Computed values

Cu7AgAu4 [C2/m] | r2SCAN meta-GGA | free-carrier plasma frequency: 6.35 eV | RMS Fermi velocity: 9.33 ×10⁵ m/s | resistivity–mean free path product (ρλ): 11.9 ×10⁻¹⁶ Ω m² | minimum plasma energy ħω_p: 5.90 eV | maximum Drude plasma frequency: 6.72 eV | ρλ along the most favorable axis: 10.7 ×10⁻¹⁶ Ω m²
BaMg4In [Cmcm] | r2SCAN meta-GGA | volume per atom: 29.0 Å³/atom
La2IrIn8 [P4/mmm] | r2SCAN meta-GGA | optical absorption per unit volume of a small spherical particle in water between 400 and 700 nm: 18 μm²/μm³ | optical absorption per unit volume of a small spherical particle in water between 700 and 1350 nm: 4.4 μm²/μm³
BaCaGaGeN [P21/m] | r2SCAN meta-GGA | optical dielectric constant (real part, 633 nm): 11 | ε″(633 nm): 8.4
Pt3OsCe2Si4 [P-4m2, no. 115] | r2SCAN meta-GGA | density of states at the Fermi energy: 0.45 per eV per atom
FeCaP4O12 [C2/c, no. 15] | r2SCAN+U | elastic constant C46: -9.7 GPa
Ta2Bi2SrO9 [Cmc21, no. 36] | r2SCAN+rVV10 | conduction-band effective mass along c: 0.51 m_e | electron m* (∥ b): 0.94 m_e | me*[100]: 21 m_e
C6H12N2O5S [P-1] | r2SCAN+rVV10 | energy separation between the two highest valence bands: 0.00 eV